DFT results

| compound | symmetry | system | method | RPA site-preference energy of CO (top minus best other site) [eV] |
|---|---|---|---|---|
| As1 Zn1 Zr2(001) slab | Amm2 | sites: 2 | the study of adsorption in the RPA (on RPBE's orbitals and structures) | 0.27 |
| Ag6 Sn1 Zn1(010) slab | Pmm2 | sites: 2 | the study of adsorption in the RPA (on RPBE's orbitals and structures) | -0.04 |
| Mo1 W7(110) slab | Im$\bar{3}$m | sites: 2 | the study of adsorption in the RPA (on RPBE's orbitals and structures) | 0.19 |